According to HISS, Cu on C's site in C [Fd-3m] (net spin 3 μB at charge 0 and 2 μB at charge -1) (remark: such values missed their lab check) has an Eem^vert (e⁻ capture, initial q = 0) of 2.80 eV, a Franck-Condon photoionization energy for electron release from charge -1 of 3.17 eV, a classical (Franck-Condon) emission energy for radiative hole capture at charge -1 of 2.85 eV and an optical ionization energy (vertical) for hole detrapping from charge 0 of 3.22 eV.

According to DD-PBE0 on HSE06 geometries, Al on Si's site next to Au on Si's site in diamond cubic Si [Fd-3m] (charge -1, spin 1/2, about Cs symmetry, nucleus: Au with 3 Si at 2.36 to 2.40 Å and 1 Al at 2.53 Å, part of the defect, 2.4 Å from the atom with the most spin) (remark: transition-metal guests' couplings missed their lab check; the orbital term is left out, and may be large) has an isotropic hyperfine parameter a for ¹⁹⁷Au of -27.7 MHz and a ¹⁹⁷Au hyperfine anisotropy parameter (A∥ − a_iso)/2 of 17.3 MHz.

According to PBE0-D3(BJ), the gas-phase reaction LaCp2(OH) → LaCp2 + OH has a La-O bond length to the leaving ligand in the reactant of 2.135 angstrom, a Σ(Wiberg-Mayer bond orders) to the leaving ligand of 1.07, a relaxed stretching force constant of the bond being broken of 248 N/m, a Bader fragment charge of the leaving ligand before dissociation of -0.73 e and an electronic bond dissociation energy without fragment relaxation of 515 kJ/mol.

At the harmonic transition-state theory on rev-vdW-DF2 level, the loss of one H atom from adsorbed HCHO to the Ni(111) surface, leaving HCO* and H* (remark: this method missed its lab check on barriers) shows a log₁₀ of the forward rate constant kf (s⁻¹) at 200 °C of 11.1, a log₁₀ of the forward rate constant kf (s⁻¹) at 300 °C of 11.5, a log₁₀ of the forward rate constant kf (s⁻¹) at 400 °C of 11.8, a log10 of the reverse rate constant in s⁻¹ at 300 °C, per site at unit coverages of 6.8 and a log10 of the reaction probability per incident gas molecule at 300 °C of 0.0.

According to HSE06 hybrid DFT, a hydrogen-for-sulfur substitution in 3R-MoS₂ (lattice site of multiplicity 3 and Wyckoff letter a, bonded to 3 Mo, bond lengths averaging 2.40 Å) has a shortest H–Mo separation, defect charge +1 of 2.06 angstrom, a H displacement from the ideal lattice site, charge state +1 of 0.54 angstrom, a shortest H–Mo separation, defect charge 0 of 2.03 angstrom and a H displacement from the ideal lattice site, charge state 0 of 0.60 angstrom.

At the r2SCAN-D4//ωB97X-D3(BJ) level, the gas-phase dissociative electron attachment e⁻ + AlOCl → AlO + Cl⁻ (remark: not checked against measurements) shows a thermochemical threshold Eth(0 K) of 0.76 eV.

According to ωB97M-V//ωB97X-D3(BJ), CrBr₂⁺ → CrBr⁺ + Br (gas phase) (remark: not checked against measurements) has a dissociation energy at 0 K of 1.67 eV.

According to transition-state theory on optB88-vdW//r2SCAN+rVV10, the reaction O-H* + RuCpEt(CO)2 → O-Ru(C5H5)(CO)2* + C2H6 (RuCpEt(CO)2 = dicarbonyl(cyclopentadienyl)(ethyl)ruthenium) at a full inhibitor layer of (dimethylamino)trimethylsilane (bound by SiMe3(NMe2) + H* → SiC3H9* + C2H7N; 0.7 per nm²) on methylated amorphous SiO₂ with 2.8 Si-CH₃/nm² and 1.4 OH/nm² (model of SiOCH) (10 Pa gas pressure, 1.45 nm² cell) (remark: not checked against measurements; a higher saddle may lie on the way; an unconfirmed saddle; one patch of a glass that a learned potential made; the slab may have a lower form; with estimated vibrations) has a log10(net TOF / s⁻¹) at 150 °C, without competing reactions of -24.3, a log10(net TOF / s⁻¹) at 250 °C, without competing reactions of -19.9 and a log10(net TOF / s⁻¹) at 350 °C, without competing reactions of -16.9.

At the r2SCAN+rVV10 level, H₂ on the chlorinated monoclinic HfO₂ (1̄11) surface (Cl: 2.3 terminal, 6.9 bridging per nm²) (non-dissociative adsorption, θ = 0.76 nm⁻²) shows a surface deformation energy of 0.00 eV, a distortion energy of the adsorbate, E_dist,ads of 0.00 eV, an interaction term of the adsorption energy, with adsorbate and surface in their deformed geometries of -0.06 eV, a non-local van der Waals contribution to the adsorption energy of -0.04 eV, an adsorption ΔZPE of 0.05 eV and a maximum harmonic frequency of the adsorbate of 4391 cm⁻¹.

According to LAK on r2SCAN geometries, a Zn atom (bonded to 4 O; 2.58 Å from the defect) at interstitial H (charge +1; as a hydroxyl; nearest metals Zn at 2.3 Å, Zn at 2.3 Å, Zn at 2.6 Å, Zn at 2.6 Å and In at 2.8 Å) in a-InGaZnO₄ (remark: such values missed their lab check; a learned potential made the glass) has a zinc-67 quadrupolar coupling C_Q of 13.3 MHz.

At the r2SCAN+rVV10 level, a tetragonal P4mm BaTiO₃(001) ferroelectric capacitor with Rh(001) electrodes under short-circuit boundary conditions (17 cation planes thick, ending in TiO2, fcc Rh strained to fit the film, abrupt single-domain model) (remark: the same calculation in HSE06 missed its lab check; carriers spilled into the film in r2SCAN+rVV10, so barriers and fields reflect a pinned band edge, not the interface) shows an electron injection barrier at the electrode from which the polarization points away of 0.35 eV, a Schottky barrier for electrons ΦBn (P toward the contact) of -0.30 eV, a hole Schottky barrier height with polarization pointing away from the interface of 1.87 eV and a depth of the valence-band maximum below the electrode Fermi level (P toward the interface) of 2.51 eV.

According to HSE06 on r2SCAN+rVV10 geometries, Bi-doped brookite TiO₂ (2 Bi on Ti sites and 1 oxygen vacancy per 16 f.u.) (stress-free P1 structure, lowest-energy arrangement identified) (remark: not checked against measurements; the brookite cell's phonons weren't tested) has a calculated bandgap energy of 3.45 eV.